{"formula": "PbCdS2", "sg": "P3m1", "case": "cell parameters taken from PbZnS2", "xc": "rev-vdW-DF2", "theoretical band gap [eV]": 0.4}